| formula | space group | method | remark | mixing enthalpy with respect to Pmm2 In$_5$As$_3$SO$_2$ and Pmm2 In$_5$P$_3$SO$_2$ [meV per atom] |
|---|---|---|---|---|
| orthorhombic In$_5$As$_2$PSO$_2$ | Pmm2 | HSE06 | doubtful: it includes the strain energy of another functional's geometry | 4.422 |